Al$_{2}$HfPd$_{4}$Zr (space group P$\bar{6}$m2, No. 187)
functional: DFT-r2SCAN
N(E$_{F}$): 0.63 per eV per atom